## rutile TiO2 supercell (8 formula units) containing 2 interstitial Li plus 2 Ga substituting for Ti, lowest arrangement found, stress-free, space group C2, the ideal rutile cell's axes a ≤ b
PBEsol on r²SCAN+rVV10 geometries results
remark: not checked against measurements; functionals give different forms of the rutile cell
average BEC of Ti along a: 4.84 e
⟨Z*bb⟩ of Ti: 4.81 e
average c-axis Born charge of titanium: 6.60 e
average BEC of Ga along a: 3.40 e
⟨Z*bb⟩ of Ga: 3.19 e
average c-axis Born charge of gallium: 4.05 e

## anatase TiO2 with 1 Hf for Ti in 8 formula units, stress-free, space group P-42m, the ideal anatase cell's axes a ≤ b
PBEsol on r²SCAN+rVV10 geometries results
remark: not checked against measurements
average BEC of Ti along a: 6.47 e
⟨Z*bb⟩ of Ti: 6.47 e
average c-axis Born charge of titanium: 5.55 e
average BEC of Hf along a: 5.81 e
⟨Z*bb⟩ of Hf: 5.81 e
average c-axis Born charge of hafnium: 5.75 e

## perovskite BaTiO3 with 2 Nb for Ti and 1 Ba vacancy in 8 formula units, lowest arrangement found, stress-free, space group Cm, pseudocubic axes a ≤ b ≤ c
PBEsol on r²SCAN+rVV10 geometries results
remark: not checked against measurements
average BEC of Ti along a: 6.32 e
⟨Z*bb⟩ of Ti: 6.32 e
average c-axis Born charge of titanium: 6.27 e
average BEC of O along a: -3.02 e
⟨Z*bb⟩ of O: -3.02 e
average c-axis Born charge of oxygen: -3.04 e

## Hf-alloyed SrTiO3 perovskite with 1 Hf on the Ti sublattice per 4 formula units, (001) film clamped to the lattice of SrVO3, space group P4, pseudocubic axes a ≤ b
PBEsol on r²SCAN+rVV10 geometries results
remark: not checked against measurements; for one orientation of the dopants
average BEC of Ti along a: 6.94 e
⟨Z*bb⟩ of Ti: 6.94 e
average c-axis Born charge of titanium: 5.56 e
average BEC of O along a: -3.09 e
⟨Z*bb⟩ of O: -3.09 e
average c-axis Born charge of oxygen: -2.79 e

## rutile TiO2 with 1 Nd for Ti and 1 F for O in 8 formula units, lowest arrangement found, stress-free, space group P1, the ideal rutile cell's axes a ≤ b
PBEsol on r²SCAN+rVV10 geometries results
remark: not checked against measurements; the rutile cell is partly reconstructed
average BEC of Ti along a: 5.23 e
⟨Z*bb⟩ of Ti: 5.23 e
average c-axis Born charge of titanium: 6.31 e
average BEC of Nd along a: 4.25 e
⟨Z*bb⟩ of Nd: 3.95 e
average c-axis Born charge of neodymium: 4.83 e

## perovskite CaTiO3 with 2 Y substituting for Ca and 1 Ca vacancy per 8 formula units, lowest arrangement found, stress-free, space group Pm, pseudocubic axes a ≤ b ≤ c
PBEsol on r²SCAN+rVV10 geometries results
remark: not checked against measurements
average BEC of Ti along a: 6.42 e
⟨Z*bb⟩ of Ti: 6.79 e
average c-axis Born charge of titanium: 6.49 e
average BEC of O along a: -2.96 e
⟨Z*bb⟩ of O: -3.07 e
average c-axis Born charge of oxygen: -3.01 e

## anatase-phase TiO2 with 2 Ti replaced by Ga and 2 O replaced by Cl in a cell of 8 formula units, lowest arrangement found, stress-free, space group P21, the ideal anatase cell's axes a ≤ b
PBEsol on r²SCAN+rVV10 geometries results
remark: not checked against measurements; the anatase cell is probably only metastable
average BEC of Ti along a: 6.04 e
⟨Z*bb⟩ of Ti: 6.04 e
average c-axis Born charge of titanium: 4.74 e
average BEC of Ga along a: 3.21 e
⟨Z*bb⟩ of Ga: 3.21 e
average c-axis Born charge of gallium: 3.66 e

## La/Al co-doped SrTiO3 perovskite (1 La replacing Sr and 1 Al replacing Ti per 4 f.u.), lowest arrangement found, (001) film at +1% biaxial strain, space group P1, pseudocubic axes a ≤ b
PBEsol on r²SCAN+rVV10 geometries results
remark: not checked against measurements; for one orientation of the dopants
average BEC of Ti along a: 6.49 e
⟨Z*bb⟩ of Ti: 6.32 e
average c-axis Born charge of titanium: 6.57 e
average BEC of Al along a: 3.90 e
⟨Z*bb⟩ of Al: 3.93 e
average c-axis Born charge of aluminum: 3.98 e

## rutile TiO2 supercell (8 formula units) with 4 Zr substituting for Ti, one quasi-random cell, stress-free, space group Cm, the ideal rutile cell's axes a ≤ b
PBEsol on r²SCAN+rVV10 geometries results
remark: not checked against measurements; its symmetry isn't settled
average BEC of Ti along a: 5.71 e
⟨Z*bb⟩ of Ti: 5.71 e
average c-axis Born charge of titanium: 6.95 e
average BEC of Zr along a: 5.80 e
⟨Z*bb⟩ of Zr: 5.80 e
average c-axis Born charge of zirconium: 6.83 e

## La-doped rutile TiO2 with 2 La replacing Ti and 1 O vacancy per 8 formula units, lowest arrangement found, (110) film at -2% biaxial strain, space group P1, the ideal rutile cell's axes a ≤ b
PBEsol on r²SCAN+rVV10 geometries results
remark: not checked against measurements; the rutile cell is probably only metastable; the rutile cell is partly reconstructed; for one orientation of the dopants
average BEC of Ti along a: 4.77 e
⟨Z*bb⟩ of Ti: 4.83 e
average c-axis Born charge of titanium: 5.54 e
average BEC of La along a: 4.25 e
⟨Z*bb⟩ of La: 4.43 e
average c-axis Born charge of lanthanum: 4.50 e

## La/Al co-substituted Sr2TiO4 (Ruddlesden-Popper phase, 1 La replacing Sr and 1 Al replacing Ti in 4 f.u.), lowest arrangement found, stress-free, space group Pmm2, the ideal Ruddlesden-Popper cell's axes a ≤ b
PBEsol on r²SCAN+rVV10 geometries results
remark: not checked against measurements
average BEC of Ti along a: 6.53 e
⟨Z*bb⟩ of Ti: 6.53 e
average c-axis Born charge of titanium: 4.98 e
average BEC of Al along a: 3.81 e
⟨Z*bb⟩ of Al: 3.81 e
average c-axis Born charge of aluminum: 3.04 e

## TiO2 (anatase), (100) film at -0.5% biaxial strain, space group Imma, the ideal anatase cell's axes
PBEsol on r²SCAN+rVV10 geometries results
remark: not checked against measurements
average BEC of Ti along a: 6.50 e
⟨Z*bb⟩ of Ti: 6.63 e
average c-axis Born charge of titanium: 5.73 e
average BEC of O along a: -3.25 e
⟨Z*bb⟩ of O: -3.32 e
average c-axis Born charge of oxygen: -2.86 e

## 24-formula-unit anatase TiO2 cell containing 2 Sc_Ti and 1 oxygen vacancy (V_O), lowest arrangement found, stress-free, space group Pmm2, the ideal anatase cell's axes a ≤ b
PBEsol on r²SCAN+rVV10 geometries results
remark: not checked against measurements
average BEC of Ti along a: 6.42 e
⟨Z*bb⟩ of Ti: 6.17 e
average c-axis Born charge of titanium: 5.57 e
average BEC of Sc along a: 4.76 e
⟨Z*bb⟩ of Sc: 3.48 e
average c-axis Born charge of scandium: 4.22 e

## Hf-alloyed SrTiO3 perovskite with 1 Hf on the Ti sublattice per 4 formula units, (001) film clamped to the lattice of LaNiO3, space group P4, pseudocubic axes a ≤ b
PBEsol on r²SCAN+rVV10 geometries results
remark: not checked against measurements; for one orientation of the dopants
average BEC of Ti along a: 6.94 e
⟨Z*bb⟩ of Ti: 6.94 e
average c-axis Born charge of titanium: 5.46 e
average BEC of O along a: -3.09 e
⟨Z*bb⟩ of O: -3.09 e
average c-axis Born charge of oxygen: -2.76 e

## a (101) superlattice of rutile TiO2 and SiO2, 2 and 1 cation planes in turn, stress-free, space group P21/c, the ideal rutile cell's axes
PBEsol on r²SCAN+rVV10 geometries results
remark: not checked against measurements
average BEC of Ti along a: 5.35 e
⟨Z*bb⟩ of Ti: 5.77 e
average c-axis Born charge of titanium: 6.24 e
average BEC of Si along a: 4.31 e
⟨Z*bb⟩ of Si: 4.27 e
average c-axis Born charge of silicon: 5.45 e

## rutile TiO2, (110) film strained 25% of the way to the lattice of IrO2, space group P42/mnm, the ideal rutile cell's axes a ≤ b
PBEsol on r²SCAN+rVV10 geometries results
remark: not checked against measurements; its symmetry isn't settled; one mode may be slightly unstable
average BEC of Ti along a: 6.41 e
⟨Z*bb⟩ of Ti: 6.41 e
average c-axis Born charge of titanium: 7.62 e
average BEC of O along a: -3.21 e
⟨Z*bb⟩ of O: -3.21 e
average c-axis Born charge of oxygen: -3.81 e

## anatase cell of 16 TiO2 units with 1 of its titanium atoms replaced by cerium, stress-free, space group C2, the ideal anatase cell's axes a ≤ b
PBEsol on r²SCAN+rVV10 geometries results
remark: not checked against measurements
average BEC of Ti along a: 6.47 e
⟨Z*bb⟩ of Ti: 6.47 e
average c-axis Born charge of titanium: 5.64 e
average BEC of Ce along a: 5.94 e
⟨Z*bb⟩ of Ce: 5.94 e
average c-axis Born charge of cerium: 6.05 e

## anatase cell of 8 TiO2 units in which lanthanum replaces 4 of the titanium atoms and 2 oxygen atoms are missing, lowest arrangement found, stress-free, space group P21/c, the ideal anatase cell's axes a ≤ b
PBEsol on r²SCAN+rVV10 geometries results
remark: not checked against measurements; the anatase cell is probably only metastable; the anatase cell is partly reconstructed
average BEC of Ti along a: 4.22 e
⟨Z*bb⟩ of Ti: 4.09 e
average c-axis Born charge of titanium: 4.27 e
average BEC of La along a: 4.42 e
⟨Z*bb⟩ of La: 4.10 e
average c-axis Born charge of lanthanum: 4.64 e

## Hf-alloyed SrTiO3 perovskite with 6 Hf on the Ti sublattice per 8 formula units, one quasi-random cell, stress-free, space group P21, pseudocubic axes a ≤ b ≤ c
PBEsol on r²SCAN+rVV10 geometries results
remark: not checked against measurements
average BEC of Ti along a: 6.04 e
⟨Z*bb⟩ of Ti: 6.08 e
average c-axis Born charge of titanium: 5.70 e
average BEC of O along a: -2.84 e
⟨Z*bb⟩ of O: -2.84 e
average c-axis Born charge of oxygen: -2.74 e

## perovskite CaTiO3 with 2 substitutional Ta_Ti and 1 V_Ca in 8 formula units, lowest arrangement found, stress-free, space group P1, pseudocubic axes a ≤ b ≤ c
PBEsol on r²SCAN+rVV10 geometries results
remark: not checked against measurements
average BEC of Ti along a: 6.88 e
⟨Z*bb⟩ of Ti: 6.65 e
average c-axis Born charge of titanium: 6.41 e
average BEC of O along a: -3.06 e
⟨Z*bb⟩ of O: -3.00 e
average c-axis Born charge of oxygen: -2.98 e

## La/Ga co-doped SrTiO3 perovskite (1 La replacing Sr and 1 Ga replacing Ti per 8 f.u.), one quasi-random cell, stress-free, space group P1, pseudocubic axes a ≤ b ≤ c
PBEsol on r²SCAN+rVV10 geometries results
remark: not checked against measurements; its symmetry isn't settled
average BEC of Ti along a: 6.85 e
⟨Z*bb⟩ of Ti: 6.89 e
average c-axis Born charge of titanium: 6.90 e
average BEC of Ga along a: 4.24 e
⟨Z*bb⟩ of Ga: 4.18 e
average c-axis Born charge of gallium: 4.18 e

## rutile TiO2 supercell (16 formula units) containing 2 interstitial H plus 1 Sr substituting for Ti, lowest arrangement found, stress-free, space group P1, the ideal rutile cell's axes a ≤ b
PBEsol on r²SCAN+rVV10 geometries results
remark: not checked against measurements; the rutile cell can't hold a distortion that may lower it
average BEC of Ti along a: 5.81 e
⟨Z*bb⟩ of Ti: 5.86 e
average c-axis Born charge of titanium: 7.00 e
average BEC of Sr along a: 2.72 e
⟨Z*bb⟩ of Sr: 2.79 e
average c-axis Born charge of strontium: 2.94 e

## perovskite CaTiO3 with 3 Zr for Ti in 8 formula units, one quasi-random cell, stress-free, space group P1, pseudocubic axes a ≤ b ≤ c
PBEsol on r²SCAN+rVV10 geometries results
remark: not checked against measurements
average BEC of Ti along a: 6.30 e
⟨Z*bb⟩ of Ti: 6.27 e
average c-axis Born charge of titanium: 6.07 e
average BEC of O along a: -2.86 e
⟨Z*bb⟩ of O: -2.88 e
average c-axis Born charge of oxygen: -2.88 e

## La-doped rutile TiO2 with 2 La replacing Ti and 1 O vacancy per 8 formula units, lowest arrangement found, (110) film clamped to the lattice of SnO2, space group P1, the ideal rutile cell's axes a ≤ b
PBEsol on r²SCAN+rVV10 geometries results
remark: not checked against measurements; the rutile cell is probably only metastable; the rutile cell is partly reconstructed; for one orientation of the dopants
average BEC of Ti along a: 4.63 e
⟨Z*bb⟩ of Ti: 4.78 e
average c-axis Born charge of titanium: 5.21 e
average BEC of La along a: 4.24 e
⟨Z*bb⟩ of La: 4.33 e
average c-axis Born charge of lanthanum: 4.75 e

## a (001) superlattice of rutile TiO2 and GeO2, 7 and 1 cation planes in turn, stress-free, space group C2/m, the ideal rutile cell's axes a ≤ b
PBEsol on r²SCAN+rVV10 geometries results
remark: not checked against measurements
average BEC of Ti along a: 6.11 e
⟨Z*bb⟩ of Ti: 6.11 e
average c-axis Born charge of titanium: 7.33 e
average BEC of Ge along a: 4.79 e
⟨Z*bb⟩ of Ge: 4.79 e
average c-axis Born charge of germanium: 5.67 e

## (001)-oriented SrTiO3/CaTiO3 perovskite superlattice, 1 and 1 cation planes in turn, stress-free, space group Pmc21, pseudocubic axes a ≤ b
PBEsol on r²SCAN+rVV10 geometries results
remark: not checked against measurements
average BEC of Ti along a: 6.80 e
⟨Z*bb⟩ of Ti: 6.80 e
average c-axis Born charge of titanium: 6.99 e
average BEC of O along a: -3.11 e
⟨Z*bb⟩ of O: -3.11 e
average c-axis Born charge of oxygen: -3.15 e

## Ca-alloyed SrTiO3 perovskite with 4 Ca on the Sr sublattice per 8 formula units, one quasi-random cell, (001) film clamped to the lattice of LaNiO3, space group Pm, pseudocubic axes a ≤ b
PBEsol on r²SCAN+rVV10 geometries results
remark: not checked against measurements; for one orientation of the dopants
average BEC of Ti along a: 7.00 e
⟨Z*bb⟩ of Ti: 7.04 e
average c-axis Born charge of titanium: 5.99 e
average BEC of O along a: -3.17 e
⟨Z*bb⟩ of O: -3.19 e
average c-axis Born charge of oxygen: -2.84 e

## La/Al co-doped SrTiO3 perovskite (1 La replacing Sr and 1 Al replacing Ti per 4 f.u.), lowest arrangement found, (110) film clamped to the lattice of SrRuO3, space group P1, pseudocubic axes a ≤ b
PBEsol on r²SCAN+rVV10 geometries results
remark: not checked against measurements; for one orientation of the dopants; its symmetry isn't settled
average BEC of Ti along a: 6.62 e
⟨Z*bb⟩ of Ti: 6.36 e
average c-axis Born charge of titanium: 6.44 e
average BEC of Al along a: 3.86 e
⟨Z*bb⟩ of Al: 3.94 e
average c-axis Born charge of aluminum: 3.99 e

## anatase cell of 8 TiO2 units with 1 of its titanium atoms replaced by tin, (101) film at +2% biaxial strain, space group Cm, the ideal anatase cell's axes
PBEsol on r²SCAN+rVV10 geometries results
remark: not checked against measurements
average BEC of Ti along a: 6.49 e
⟨Z*bb⟩ of Ti: 6.10 e
average c-axis Born charge of titanium: 5.49 e
average BEC of Sn along a: 4.74 e
⟨Z*bb⟩ of Sn: 4.74 e
average c-axis Born charge of tin: 4.80 e

## rutile polymorph of TiO2, (100) film strained 50% of the way to the lattice of RuO2, space group Pnn2, the ideal rutile cell's axes
PBEsol on r²SCAN+rVV10 geometries results
remark: not checked against measurements
average BEC of Ti along a: 6.44 e
⟨Z*bb⟩ of Ti: 6.36 e
average c-axis Born charge of titanium: 7.39 e
average BEC of O along a: -3.22 e
⟨Z*bb⟩ of O: -3.18 e
average c-axis Born charge of oxygen: -3.69 e

## rutile TiO2 with 1 Ti replaced by Al and 1 by Ta in a supercell of 8 formula units, lowest arrangement found, (110) film clamped to the lattice of MoO2, space group Cm, the ideal rutile cell's axes a ≤ b
PBEsol on r²SCAN+rVV10 geometries results
remark: not checked against measurements; for one orientation of the dopants
average BEC of Ti along a: 5.42 e
⟨Z*bb⟩ of Ti: 5.42 e
average c-axis Born charge of titanium: 6.84 e
average BEC of Al along a: 3.37 e
⟨Z*bb⟩ of Al: 3.37 e
average c-axis Born charge of aluminum: 4.09 e

## rutile TiO2 with 4 Te for Ti in 8 formula units, one quasi-random cell, stress-free, space group P1, the ideal rutile cell's axes a ≤ b
PBEsol on r²SCAN+rVV10 geometries results
remark: not checked against measurements; functionals give different forms of the rutile cell
average BEC of Ti along a: 5.39 e
⟨Z*bb⟩ of Ti: 5.16 e
average c-axis Born charge of titanium: 6.00 e
average BEC of Te along a: 5.37 e
⟨Z*bb⟩ of Te: 5.52 e
average c-axis Born charge of tellurium: 5.91 e